First-principles data

| compound | symmetry | system | method | remark | result |
|---|---|---|---|---|---|
| amorphous In-Zn-O with In:Zn = 5:1 | - | O atom (bonded to 4 In at 2.11 to 2.49 Å) (the lower in coupling of 2 such), no defects, quench #5 | r2SCAN | such values missed their lab check; a learned potential made the glass; the sign means little, as η is near 1 | ¹⁷O NMR quadrupolar coupling parameter C_Q -2.69 MHz; quadrupolar asymmetry parameter ηQ 0.94 |
| hafnium zirconate | Pc, no. 7 | aluminum–fluorine defect pair (Al(Zr)–F(O)), polar orthorhombic phase, Hf and Zr in alternate (001) planes, charge -1, spin 1/2, on the O site with 1 Hf and 2 Zr at a mean 2.11 Å, about C1 symmetry, nucleus: Hf with 7 O at 2.05 to 2.25 Å, 3.44 Å from the atom with the most spin | PBEsol on HSE06 geometries | - | Voronoi spin population of the atom 0.022 electrons |
| amorphous Ga-Zn-O with Ga:Zn = 1:1 | - | Zn atom (neighbours O at 1.91, 1.96, 2.03 and 2.05 Å; nearest metal Zn at 2.80 Å), no defects, quench #7 | r2SCAN | not checked against measurements; a learned potential made the glass | initial-state chemical shift of the Zn 1s binding energy from its mean in the defect-free film -0.02 eV |
| GaN(10-10) with NH2 and H coadsorbed one per site on all first-layer Ga and N atoms respectively | - | band of the Ga-N stretch of NH bonded to Ga and Si (mixed with the Si-N stretch of NH bonded to Ga and Si; one mode per cell) at the reacting site after the step N-H* + SiMe3(NMe2) → N-SiMe3* + HNMe2, 1.0 nm² per periodic cell | PBEsol | not checked against measurements; another conformer than in r2SCAN+rVV10; the product may have lower forms | infrared intensity per cell for polarization perpendicular to the surface 0.1 km/mol |